| crystal | space group | case | theory | surface energy [J/m2] |
|---|---|---|---|---|
| Ta3Fe3AlSi5 | Immm | (001) surface | r2SCAN | 2.26 |
| K<sub>2</sub>HgO<sub>2</sub>(211) | #139 | - | r2SCAN | 0.31 |